| compound | space group | method | ratio of bulk modulus to shear modulus | speed of sound (longitudinal) [km/s] | sound velocity v_T (shear mode) [km/s] | mean acoustic wave velocity [km/s] | T_D [K] | minimum lattice thermal conductivity [W/(m·K)] |
|---|---|---|---|---|---|---|---|---|
| InAlS3 | Cmc21 | r²SCAN+rVV10 | 2.14 | 4.46 | 2.40 | 2.68 | 289 | 0.68 |
| GeSbSe | Pnna, #52 | r²SCAN+rVV10 | 2.02 | 2.81 | 1.53 | 1.71 | 164 | 0.34 |